PBEsol predicts that a neutral Ni-on-Al antisite (NiAl) in CoNi3Al4 in #229 (cell size N_atoms = 32) has a mean outward relaxation of the nearest neighbours around the defect of 0.007 Å and a largest displacement of a host atom of 0.049 Å.
Experiment gives SiO2 (amorphous) a mean surface energy of 0.26 J/m² (296 K, total surface energy, anhydrous, heat of solution). PW91 gives the (001) surface of α-cristobalite SiO2 in P41212 (10.6 Å film) (remark: doubtful: it includes the strain energy of another functional's geometry) an E_surf of 1.88 J/m^2.
PBE gives a neutral Ga interstitial in GaAlN2 in P3m1 (48-atom cell, from the pure elements) a formation energy E_f of 8.62 eV.
PBE gives a neutral Ti-on-Pt antisite (TiPt) in TiPtSi in #216 (cell size N_atoms = 24) (remark: doubtful) a net spin magnetisation per cell of 4 μB.
MACE-MPA-0 (machine-learned potential) gives a neutral Ca self-interstitial (Ca_i) in CaBe2As2 in #164 (supercell size: 45 atoms, reference: pure elements) a formation energy E_f of 0.91 eV.
r2SCAN predicts that the NaLiSiH6 (1 1 0) surface in #216 (10.0 Å thick) has an E_surf of 0.42 J/m^2.
PBEsol gives Mg2SnSiN4 in #82 a directionally averaged hole effective mass (harmonic mean) of 1.062 mₑ, an isotropic shear modulus μ (Hill approximation) of 76.65 GPa, an E_Hill of 196.9 GPa, a single-crystal elastic constant C11 of 226.7 GPa and a single-crystal elastic constant C12 of 103.3 GPa.
PBE gives the MnCu5 (0 0 1) surface in #10 (19.0 Å thick) an average distance from each atom to its closest neighbor of 2.574 Å, an extent of the slab's atomic coordinates along the surface normal of 16.97 Å and a minimum atomic pair distance r_min of 2.562 Å.
r2SCAN predicts that the NaCuAs (11-20) surface in #194 (8.1 Å thick) has an electron work function of 4.60 eV.
PBE predicts that substitutional Pd on the Pt site (PdPt) in L10 PtZn (25% Pd doping) has a DOS near EF (about ±0.4 eV) of 0.215 states/eV per atom.
PBEsol gives Al2SbAs in #115 (remark: doubtful) a static dielectric constant κ of 13.0.
PBEsol gives Na3Sn in #139 a DOS near EF (about ±0.4 eV) of 0.378 states/eV per atom.
PBEsol gives YRu2P2 in #139 a lattice parameter a of 4.008 Å, a lattice parameter c of 9.494 Å, a volumetric mass density of 7.687 g/cm3, an average distance from each atom to its closest neighbor of 2.478 Å and a minimum atomic pair distance r_min of 2.330 Å.
rSCAN predicts that the alpha-Sc (0001) surface (7.6 Å thick) has a DOS near EF (about ±0.2 eV) of 2.372 states/eV per atom.
PBE gives the (010) surface of Pb2ZrTiO6 in Amm2 (8.0 Å film) a calculated minimum direct energy gap of 2.665 eV.
PBEsol predicts that PbSnSTe in Cm has a mean atomic volume of 28.2 Å3/atom.